DFT (r2SCAN) predicts that Sc3Te2Se2 (#12) has a ρ_calc of 5.10 g/cm3, a ΔE vs. competing phases of 19 meV/atom and an electronic DOS g(EF) of 0.33 per eV per atom.
DFT (r2SCAN) gives Ba2Pd(AsO4)2 (C2/m) a ρ_calc of 4.79 g/cm3, a ΔE vs. competing phases of 13 meV/atom and a crystal binding energy relative to isolated atoms of 4.82 eV per atom.